DFT results

When C14H8Hg2I4S6 (P-1) (biaxially strained by +2.25% in the (001) plane, cell otherwise fixed) is calculated with TASK, the calculated Eg is 2.4 eV.
We ran r2SCAN on the Ca-Pt-Pd compound Ca3PtPd8 (R-3m) and found that its electronic DOS in a window of about ±0.4 eV centered on the Fermi energy is 0.571 states/eV per atom, its Voigt–Reuss–Hill shear modulus is 44.44 GPa, its polycrystalline Young's modulus (Hill) is 118.9 GPa, its stiffness matrix element C11 is 183.6 GPa, its stiffness matrix element C12 is 91.85 GPa and its stiffness matrix element C13 is 84.20 GPa.
We ran r2SCAN+D3(BJ) on La3TiO4Cl5 (Pnma) (-3% biaxial strain in the (100) plane, other dimensions held) and found that its harmonic mean of the directional hole effective masses is 0.901 mₑ, its strain energy is 22.62 meV/atom and its mean biaxial stress (tension positive) is -6.844 GPa.
When NaAuO2 (Cmcm) (+3% uniaxial strain along [010]) is calculated with AM05, the strain energy is 4.189 meV/atom and the axial stress under uniaxial loading (tensile positive) is 2.835 GPa.